Calculated properties

At the r²SCAN+rVV10 level, initially bare Ag(100), after adsorbing 6.0 O per nm² (1.33 nm² cell) (remark: from a provisional projection) shows an average ICOHP of the O-Ag bonds for added O coordinated to 5 Ag of -1.52 eV and an avg. O-Ag bond order from ICOBI, added O on 5 Ag of 0.22.

According to r²SCAN ΔSCF on r²SCAN+rVV10 geometries, a C atom (bonded to 3 H and N; C-N 1.42 Å; one of 2 alike) of intact adsorbed ZrCp(NMe2)3 on Ru(0001), with a quarter layer of O in hcp hollows (2×2) (coverage 0.99 per nm²) (remark: not checked against measurements) has a C 1s XPS chemical shift vs. C bonded to 3 H and N in gas-phase CpZr[N(CH3)2]3 (adsorbate-free surface work function added) of -0.56 eV.

At the DFT (r2SCAN) level, a F-on-O substitution next to a N-on-O substitution in cubic Sc2O3 [Ia-3] (charge -1, C1 symmetry, local vibrational mode: the only one, mainly a stretch of Sc-N) (remark: may lie within the host's longitudinal optical band) shows a mode kinetic energy fraction on the defect N of 0.59, a fraction of the mode's kinetic energy on a Sc atom 2.02 Å from the defect's N atom of 0.04 and a displacement angle θ relative to ⟨111⟩ (defect N) of 13 °.

At the ωB97X-D3(BJ) level, the transition state of the gas-phase ligand exchange MoO2(CH3)Cl + Al(CH3)3 → MoO2(CH3)2 + Al(CH3)2Cl (singlet path) shows an abs(ν_imag) of 69 cm^-1 and a Hirshfeld group charge Q of the atoms originating from the first reactant of -0.11 e.

At the r²SCAN-D4/SMD//B3LYP-D4 level, the aqueous-phase oxidation of SiH2(GeH3)-GeH3 (a model cluster for SiGe) with H2O2 at the Si-Ge bond (6 additional explicit water molecules, 1 M etchant, stepwise oxidation) (remark: this method missed its lab check; the change with temperature is unreliable; ωB97M-V's barriers for Ge and SiGe are far above those from measured etch rates) shows a log10 of the Eyring rate constant per bond (s⁻¹) at 80 °C and 1 M etchant of -0.2.

According to HSE06 on r²SCAN geometries, an O atom (bonded to 3 In and 1 Zn; to 3 In and 2 Zn without the defect; 2.13 Å from the defect) at interstitial H (charge -1; as a hydroxyl; nearest metals Zn at 2.4 Å, In at 2.5 Å, Zn at 2.6 Å, In at 2.7 Å and Zn at 2.7 Å) in a-InZnO (In:Zn = 1:2) (remark: such values missed their lab check; a learned potential made the glass; it may ionize in a larger cell; metals trap two of the electrons, and in HSE06 such forms are almost never as stable as charge +1; the sign means little, as η is near 1) has a C_Q (e²qQ/h) of ¹⁷O of 2.04 MHz.

At the HSE06 on r²SCAN geometries level, an O atom (bonded to 2 In, 1 Ga and 1 Zn; 3.85 Å from the defect) at an O vacancy holding one H (charge +1; as H on metal; the missing O was bonded to 3 In and 1 Zn; nearest metals In at 2.0 Å, Zn at 2.0 Å, In at 2.3 Å, In at 2.4 Å and Ga at 3.2 Å) in amorphous In-Ga-Zn oxide (In:Ga:Zn = 2:1:1) (remark: such values missed their lab check; a learned potential made the glass) shows a C_Q (e²qQ/h) of ¹⁷O of -2.88 MHz.

At the DFT (r2SCAN) level, Y in place of Hf at the (110) twin boundary in m-HfO2 (most stable site, charge -1, one solute atom per 1.15 nm²) (remark: no finite-size charge correction) shows a distance from the Y solute to the nearest O atom of 2.20 Å, a q_Bader of the Y solute of 2.27 e and a Voronoi cell volume of the Y solute of 11.0 Å^3.